First-principles data

According to HISS, tetragonal Ca₄LaSe₅(001) (I4/mmm) (14.8 Å film) has a density of states within about 0.2 eV of the Fermi level of 0.130 states/eV per atom.